First-principles data

Q: What does DFT-PBEsol give for Ge on As's site in zinc-blende AlAs (F-43m) (charge +1, 2 unpaired electrons) (remark: rough, as its electronic state depends on the k-points)?
A: The distance from Ge to Al (the 3 nearest Al) is 2.47 Å and the distance from Ge to Al (the 4th nearest Al) is 2.50 Å.